## bare Mo(110) versus amorphous SiO2 with 4.1 F per nm², initial uptake of MoOCl4 with no inhibitor, precursor at 10 Pa
transition-state theory on r2SCAN+rVV10 (no better than guessing on published processes) results
remark: this method missed its lab check on sticking probabilities; first steps on ideal surfaces, not a film's selectivity; one patch of a glass that a learned potential made; the limits are for a further step that takes 1 s or no time; the slab has a lower form; this approach missed its lab check on selectivity; uptake on Mo(110) may be too high; uptake on fluorinated SiO2 is rough
lower bound on log10[r(Mo(110))/r(fluorinated SiO2)] at 250 °C: 11.4
lower bound on log10[r(Mo(110))/r(fluorinated SiO2)] at 400 °C: 9.9
lower bound on log10[r(Mo(110))/r(fluorinated SiO2)] at 550 °C: 8.9
upper limit of log10 of the uptake rate on Mo(110) over that on fluorinated SiO2 at 250 °C: 13.8
upper limit of log10 of the uptake rate on Mo(110) over that on fluorinated SiO2 at 400 °C: 14.7
upper limit of log10 of the uptake rate on Mo(110) over that on fluorinated SiO2 at 550 °C: 15.2